First-principles data

crystal & symmetry & theory & average volume per atom [Å³ per atom] \\
\hline
monoclinic Sn2GeSiO8 & C2 & GGA-PBE & 17.1 \\